{"formula": "KScGe2O6", "sg": "C2/c", "xc": "r2SCAN", "density [g/cm³]": 4.10, "energy above the lowest-energy combination of other phases [meV/atom]": -17, "cohesive energy (E_coh) [eV per atom]": 5.40}